trigonal SrMgAl4 (P-3m1), Cd_{Mg} center, 1 in 9 | r2SCAN+rVV10 (remark: doubtful) | substitutional energy 0.50 eV
rhombohedral Ca2Pt3Sn (R-3m), Au_{Pt} center, 1 in 12 | PBEsol | substitutional energy 0.55 eV
tetragonal CaCuO2 (P4/mmm), Ga_{Cu} center, 1 in 8 | PET-MAD-S 1.6 (machine-learned potential) | substitutional energy -1.46 eV
monoclinic Pd7ZnAs2Te2 (C2/m), In_{Pd} center (6-fold site), 1 in 28 | HSE06 (remark: doubtful: it includes the strain energy of another functional's geometry) | substitutional energy 0.64 eV
linzhiite (FeSi2), Pt_{Si} center, 1 in 16 | HSE06 | substitutional energy 0.09 eV
MgGeAs2 (I-42d), Pt substituting for Mg, 1 in 8 | r2SCAN+rVV10+SOC (remark: doubtful: it includes the strain energy of another functional's geometry) | substitutional energy 1.72 eV
monoclinic CaV2O6 (C2/m), Nb_{V} center, 1 in 6 | WC (remark: doubtful: it includes the strain energy of another functional's geometry) | substitutional energy -0.62 eV
monoclinic GeGa4Se7 (Pc), Cl_{Se} center (site 2 of 7), 1 in 28 | PBEsol (remark: doubtful) | substitutional energy 0.82 eV
cubic Y4Sb3Bi (Pm-3m), Se_{Bi} center, 1 in 4 | HSE06 (remark: doubtful: it includes the strain energy of another functional's geometry) | substitutional energy -1.94 eV
Hg5SeTe4 (Cm), Cd substituting for Hg (site 5 of 5), 1 in 15 | r2SCAN+SOC (remark: doubtful: it includes the strain energy of another functional's geometry) | substitutional energy -0.62 eV
hexagonal InBi (P6_3mc), Sn_{Bi} center, 1 in 18 | PBEsol | substitutional energy 0.16 eV
tetragonal Au6Ag (P4/mmm), Ni_{Ag} center, 1 in 4 | HSE06 (remark: doubtful: it includes the strain energy of another functional's geometry) | substitutional energy 0.64 eV
tetragonal Li2CuAsS4 (I-42m), Cd_{Li} center, 1 in 8 | PBEsol | substitutional energy 1.55 eV
triclinic RhSnS (P-1), Te_{S} center, 1 in 12 | PET-MAD-S 1.6 (machine-learned potential) | substitutional energy 0.68 eV
Hf2Zr2SSe7 (P3m1), Te substituting for Se (site 2 of 7), 1 in 28 | PET-OMAD-S+D3(BJ) (machine-learned potential) | substitutional energy 0.72 eV
alpha-P3N5 (C2/c), S substituting for N (site 3 of 3), 1 in 30 | PET-OMat-S (machine-learned potential) | substitutional energy 2.88 eV